Computed values

Nb4Ba5O15 (space group P-3m1), point defect Sc_Nb (3-fold site), 1/4 substitution
functional: LDA+U
total spin magnetic moment of the cell: 2 Bohr magnetons
maximum atom-resolved spin moment: 0.636 Bohr magnetons

TaTiB3 (space group Cmcm)
functional: TM
mean density of states in a window of roughly ±0.4 eV centred on E_F: 0.180 states/eV per atom

BaTi4S8 (space group R-3m)
functional: BLYP
mean density of states in a window of roughly ±0.4 eV centred on E_F: 0.567 states/eV per atom

ZnBa (space group Pm-3m)
functional: r²SCAN
V/N: 33.9 Å³ per atom

AlZn2AgSe4 (space group Fmm2)
functional: PBEsol
electron effective mass: 0.10 m_0

HgAgCuSiS4 (space group I-4)
functional: PET-OMAD-S (machine-learned potential)
bulk modulus B_0: 74 GPa

SnPb4Te5 (100) (space group I4/mmm), 9.1 Å slab
functional: HSEsol
electron affinity: 3.79 eV

InPd3Ba2 (space group R-3m), point defect V_In^{0}, 24-atom cell, μ_i = μ_i(pure element)
functional: PBEsol
defect formation energy: 1.45 eV

BaCaCu2Si2 (space group P-3m1), neutral Ca vacancy, 24-atom cell
functional: HSE06
remark: doubtful: the average over energy may be far from the value at the Fermi level itself, and can even change the other way
mean density of states in a window of roughly ±0.4 eV centred on E_F: 0.484 states/eV per atom

Cu3SrBaO5 (space group Amm2)
functional: PBEsol
mean density of states in a window of roughly ±0.4 eV centred on E_F: 0.277 states/eV per atom
excess enthalpy over a mechanical mixture of Cmmm Sr2Cu3O5 and Cmmm Ba2Cu3O5: 14.55 meV/atom

PbCdZn2Se4 (space group I-4), (100) surface, 12.2 Å film
functional: HISS
remark: doubtful: the cells may differ in a second way, such as a distortion that only some of them made, so their differences needn't come from the stated change
IP: 6.01 eV

Sc3Y2 (space group I4/mmm)
functional: PET-OMAD-S (machine-learned potential)
bulk modulus B_0: 44 GPa

NiCaCN (space group P4/nmm)
functional: TM
calculated band gap E_g: 0.00 eV

NiRuLaAs2 (100) (space group P4/nmm), 4.2 Å slab
functional: r²SCAN
work function Φ: 4.07 eV

ordered In0.25Ga0.5Al0.25P (space group Pm), point defect Zn_In, 1/4 substitution
functional: PET-MAD-S 1.6 (machine-learned potential)
energy of substitution: 0.09 eV

FePd2Au (space group P4/mmm), (110) surface, 5.9 Å film
functional: HSE06
work function Φ: 4.68 eV

Sr3La4O9 (space group R3), neutral O vacancy (site 2 of 3), 32-atom cell, from the pure elements
functional: r2SCAN+D4
defect formation energy: 6.30 eV

CrFrSe2 (space group R-3m)
functional: PBEsol
bulk modulus B_0: 48 GPa

ScCu2Al (space group Fm-3m), neutral Cu-on-Al antisite, 32-atom cell, from the pure elements
functional: HSE06
remark: doubtful: it includes the strain energy of another functional's geometry
defect formation energy: 1.44 eV

In2ZrTe3 (space group C2/m)
functional: PET-OMat-S (machine-learned potential)
bulk modulus B_0: 28 GPa

SnSrNa2I6 (space group R3), point defect V_Na^{0} (site 1 of 2), cell size N_atoms = 40
functional: BEEF-vdW
calculated largest spacing between adjacent energy levels near the Fermi level: 2.993 eV
calculated electronic gap between occupied and empty levels: 0.000 eV

GaIn2Ag9 (space group P4/mmm), point defect V_In^{0}, 24-atom cell, μ_i = μ_i(pure element)
functional: MACE-MPA-0 (machine-learned potential)
defect formation energy: 0.85 eV

NiRh2Cs2S4 (110) (space group Fmmm), 10.1 Å slab
functional: LDA
remark: doubtful: it includes the strain energy of another functional's geometry
surface energy σ: 0.98 J/m^2

FeCo5Ge3 (space group P63/mcm), neutral Ge-on-Co antisite (14-fold site), 36-atom cell, from the pure elements
functional: MACE-MPA-0 (machine-learned potential)
remark: doubtful: the cells may differ in a second way, such as a distortion that only some of them made, so their differences needn't come from the stated change
defect formation energy: -0.23 eV

In6P2As3Sb (space group P3m1), point defect V_In^{0} (site 2 of 6), 36-atom cell, μ_i = μ_i(pure element)
functional: r²SCAN
defect formation energy: 1.97 eV

Al7Cr (space group Fm-3m), point defect V_Al^{0} (next to 10 Al and 2 Cr), cell size N_atoms = 32
functional: PBEsol+DMFT
largest screened d-shell local moment in the paramagnetic phase: 3.143 Bohr magnetons
largest instantaneous d-shell magnetic moment: 3.466 Bohr magnetons

CuNi4CoMo2 (space group P4/mmm)
functional: PBEsol
V/N: 11.7 Å³ per atom

GaZn3Au4Sr2 (space group C222), point defect Co_Zn (4-fold site), 1/9 substitution
functional: r²SCAN
mean density of states in a window of roughly ±0.4 eV centred on E_F: 0.405 states/eV per atom
electron spin polarization in an energy window around E_F: -2.76 %
total spin magnetic moment of the cell: 1.874 Bohr magnetons
maximum atom-resolved spin moment: 2.036 Bohr magnetons

PtCoFe9Mn (space group P4mm), point defect Cu_Fe (site 2 of 6), 1/18 substitution
functional: MACE-MPA-0 (machine-learned potential)
energy of substitution: 0.67 eV

rock-salt PbSe (space group Fm-3m), point defect Te_Pb, 1/16 substitution
functional: HSE06
calculated electronic gap between occupied and empty levels: 0.000 eV

In6TiSc5 (space group Immm)
functional: HSE06
mean density of states in a window of roughly ±0.4 eV centred on E_F: 0.375 states/eV per atom
electron spin polarization in an energy window around E_F: 29.09 %
maximum atom-resolved spin moment: 1.572 Bohr magnetons

CoMoNb2 (110) (space group Fm-3m), 8.8 Å slab
functional: optPBE-vdW
work function Φ: 4.63 eV